Calculated properties

* (11-20) ordered Mg0.25Zn0.75S0.75Se0.25 surface (space group P3m1), 5.8 Å thick: MS1 valence band maximum below the vacuum level 6.12 eV
* CaHOF (space group Pmn21), (100) surface, 7.0 Å film: HLE16 computed bandgap energy 5.89 eV
* WNbS2Te2, substitutional selenium impurity at the sulfur site (SeS) (next to 2 Nb and 1 W) in a sheet, 1/12 substitution: r2SCAN (remark: doubtful: the cells may differ in a second way, such as a distortion that only some of them made, so their differences needn't come from the stated change) density of states within about 0.4 eV of the Fermi energy 0.483 states/eV per atom
* (110) TaKN2 surface (space group I-42d), 6.1 Å thick: PET-MAD-S 1.6 (machine-learned potential) γ_surf 1.79 J/m²
* (110) SnNi2Ti surface (space group Fm-3m), 6.4 Å thick: PBEsol computed bandgap energy 0.00 eV; vs experiment: bulk SnNi2Ti (Heusler, Fm-3m): band gap = 0 eV (a metal, no gap)
* In3Ga2Te3Se2 (space group I4/mmm), (100) surface, 4.2 Å film: r2SCAN γ_surf 0.14 J/m²
* L12 Mn3Ge (space group Pm-3m), Fe substituting for Mn, 1 in 24: r2SCAN energy of substitution -0.05 eV
* (110) ZnAuGe surface (space group F-43m), 4.3 Å thick: optB88-vdW (remark: doubtful: it includes the strain energy of another functional's geometry) γ_surf 1.04 J/m²
* Pd2Co12RhCu (space group Imm2): PET-OMat-S (machine-learned potential) B0 167 GPa
* Ir3NiB3 (space group R-3), Se substituting for B, 8.33% Se: BEEF-vdW density of states within about 0.4 eV of the Fermi energy 0.432 states/eV per atom
* W3TaSe5Te3 (space group P3m1), substitutional arsenic impurity at the selenium site (AsSe) (site 1 of 5), 1/15 substitution: rMS-RPBEl density of states within about 0.4 eV of the Fermi energy 0.371 states/eV per atom
* AlZn4Cu4 (space group I4/mmm): HSE06 computed bandgap energy 0.00 eV
* Cr4GeSe8 (space group F-43m), neutral Cr vacancy, 26-atom cell: PBEsol density of states within about 0.4 eV of the Fermi energy 0.341 states/eV per atom, spin polarisation of the electronic states near the Fermi level 64.17 %, net μ_spin per cell 16.87 μB, largest atomic spin magnetic moment 2.697 μB
* ordered W0.5Mo0.5O3 (space group Pm): r2SCAN (remark: doubtful: it includes the strain energy of another functional's geometry) formation energy from the elements -2.14 eV atom⁻¹
* ordered Mo0.25W0.75Te2 (space group Pm): r2SCAN+D3(BJ) average nearest-neighbor distance around Mo (CN = 8) 2.785 angstrom, average nearest-neighbor distance around W (CN = 8) 2.783 angstrom
* Ag5Sn (space group Cmmm): MACE-MPA-0 (machine-learned potential) (remark: without LO-TO splitting) highest-frequency Γ mode without LO–TO splitting 129 cm⁻¹
* Mg6Pd2Cu (space group P-3m1): r2SCAN+SOC (remark: doubtful: it includes the strain energy of another functional's geometry) formation energy from the elements -0.34 eV atom⁻¹
* ordered GaTe0.5S0.5, substitutional cadmium impurity at the gallium site (CdGa) (next to 1 Ga and 3 Te) in a sheet, 1/18 substitution: WC (remark: doubtful: it includes the strain energy of another functional's geometry) energy of substitution 0.79 eV
* Pb3Se2Te (space group C2/m): r2SCAN cell volume per atom 31.3 Å^3/atom
* IrLaCa2Sr (space group P2/m), substitutional platinum impurity at the iridium site (PtIr), 1/6 substitution: r2SCAN+rVV10 density of states within about 0.4 eV of the Fermi energy 0.698 states/eV per atom
* Ru5Rh3Co4 (space group P3m1), Ni substituting for Co (next to 6 Co, 3 Rh and 3 Ru), 25% Ni: PBEsol density of states within about 0.4 eV of the Fermi energy 1.115 states/eV per atom, spin polarisation of the electronic states near the Fermi level -7.59 %, net μ_spin per cell 4.467 μB, largest atomic spin magnetic moment 1.711 μB
* Al2BP3, (100) surface slab, approximately 7 Å thick, indexed in the ordered unit cell, with N on the outermost P sites: HSE06 computed lowest direct band-gap energy E_dir 1.570 eV
* Ni2La3N3P2 (space group I4/mmm), neutral nitrogen vacancy (VN) (next to 6 La), periodic cell with 50 atoms: PBEsol+DMFT maximum long-time d-shell magnetic moment in the paramagnetic phase 0.019 μB, maximum equal-time d-shell moment 0.757 μB
* Ni4Co2Zr (space group I4/mmm): PET-OMat-S (machine-learned potential) GH 66.71 GPa, isotropic Young's modulus in the Voigt–Reuss–Hill (VRH) scheme 177.9 GPa, elastic tensor component C11 248.8 GPa, elastic tensor component C12 173.5 GPa, elastic tensor component C13 108.9 GPa, elastic tensor component C33 323.4 GPa